First-principles data

When CsAuI4O12 [P-1] is calculated with DFT (r2SCAN), the cesium electric field gradient (Vzz) is -4.68 ×10²¹ V/m², the asymmetry parameter of the electric field gradient at Cs is 0.57, the modulus of the cesium nuclear quadrupole coupling e²Qq/h is 0.389 MHz and the highest-frequency Cs NQR line is 0.080 MHz.
When Ba4Pd2Bi5 [P2/m] is calculated with r2SCAN+rVV10, the palladium electric field gradient (Vzz) is 8.38 ×10²¹ V/m², the asymmetry parameter of the electric field gradient at Pd is 0.66, the modulus of the palladium nuclear quadrupole coupling e²Qq/h is 134 MHz and the highest-frequency Pd NQR line is 37.5 MHz.
We ran DFT (r2SCAN) on ScZrAu6 [Pmm2] and found that its scandium electric field gradient (Vzz) is 0.46 ×10²¹ V/m², its asymmetry parameter of the electric field gradient at Sc is 0.85, its modulus of the scandium nuclear quadrupole coupling e²Qq/h is 2.42 MHz, its highest-frequency Sc NQR line is 0.479 MHz, its zirconium electric field gradient (Vzz) is 0.62 ×10²¹ V/m² and its asymmetry parameter of the electric field gradient at Zr is 0.75.
When TlCuThSe3 [Cmcm] is calculated with r2SCAN+rVV10, the thorium electric field gradient (Vzz) is 7.22 ×10²¹ V/m², the asymmetry parameter of the electric field gradient at Th is 0.92, the modulus of the thorium nuclear quadrupole coupling e²Qq/h is 543 MHz and the highest-frequency Th NQR line is 145 MHz.
When K2MnCl2F2 [I4/mmm] is calculated with r2SCAN+U, the potassium electric field gradient (Vzz) is 1.03 ×10²¹ V/m², the asymmetry parameter of the electric field gradient at K is 0.00, the modulus of the potassium nuclear quadrupole coupling e²Qq/h is 1.50 MHz, the highest-frequency K NQR line is 0.749 MHz, the manganese electric field gradient (Vzz) is -0.187 ×10²¹ V/m² and the asymmetry parameter of the electric field gradient at Mn is 0.00.
When C13H10Cl2N2PdS [P-1] is calculated with r2SCAN+rVV10, the sulfur electric field gradient (Vzz) is -21.1 ×10²¹ V/m², the asymmetry parameter of the electric field gradient at S is 0.69, the modulus of the sulfur nuclear quadrupole coupling e²Qq/h is 35.4 MHz and the highest-frequency S NQR line is 19.0 MHz.
We ran DFT (r2SCAN) on HfCuZnSn [Pmmm] and found that its tin electric field gradient (Vzz) is 19.9 ×10²¹ V/m² and its asymmetry parameter of the electric field gradient at Sn is 0.19.
When kesterite-type Ag2ZnGeSe4 is calculated with DFT (r2SCAN), the zinc electric field gradient (Vzz) is -0.33 ×10²¹ V/m², the asymmetry parameter of the electric field gradient at Zn is 0.00, the modulus of the zinc nuclear quadrupole coupling e²Qq/h is 0.966 MHz, the highest-frequency Zn NQR line is 0.290 MHz, the germanium electric field gradient (Vzz) is -0.013 ×10²¹ V/m² and the asymmetry parameter of the electric field gradient at Ge is 0.00.
We ran r2SCAN+rVV10 on RbAuI3 [C2/m] and found that its rubidium electric field gradient (Vzz) is -0.90 ×10²¹ V/m², its asymmetry parameter of the electric field gradient at Rb is 0.28, its modulus of the rubidium nuclear quadrupole coupling e²Qq/h is 2.92 MHz and its highest-frequency Rb NQR line is 1.48 MHz.
We ran DFT (r2SCAN) on MgZr6Bi [Amm2] and found that its magnesium electric field gradient (Vzz) is 2.19 ×10²¹ V/m², its asymmetry parameter of the electric field gradient at Mg is 0.21, its modulus of the magnesium nuclear quadrupole coupling e²Qq/h is 10.5 MHz, its highest-frequency Mg NQR line is 3.13 MHz, its bismuth electric field gradient (Vzz) is 10.1 ×10²¹ V/m² and its asymmetry parameter of the electric field gradient at Bi is 0.38.
We ran DFT (r2SCAN) on Y2CuAu3Ge4 [P-4m2] and found that its yttrium electric field gradient (Vzz) is 3.25 ×10²¹ V/m², its asymmetry parameter of the electric field gradient at Y is 0.24, its copper electric field gradient (Vzz) is -1.00 ×10²¹ V/m², its asymmetry parameter of the electric field gradient at Cu is 0.00, its modulus of the copper nuclear quadrupole coupling e²Qq/h is 5.30 MHz and its highest-frequency Cu NQR line is 2.65 MHz.
We ran r2SCAN+U on ZnMoF5 [P2_1/c] and found that its zinc electric field gradient (Vzz) is 6.75 ×10²¹ V/m², its asymmetry parameter of the electric field gradient at Zn is 0.80, its modulus of the zinc nuclear quadrupole coupling e²Qq/h is 19.9 MHz, its highest-frequency Zn NQR line is 5.45 MHz, its molybdenum electric field gradient (Vzz) is 4.73 ×10²¹ V/m² and its asymmetry parameter of the electric field gradient at Mo is 0.43.